First-principles data

With HSE06+rVV10 on r2SCAN+rVV10 geometries, we obtain for one Co atom on suspended single-layer 1H-MoTe2 with one O substituting for Te on the upper side (where it lands from above, in a periodic sheet of 63 atoms) a highest filled level relative to the vacuum (on the atom's side) of -5.24 eV and a lowest empty level relative to the vacuum (on the atom's side) of -3.93 eV.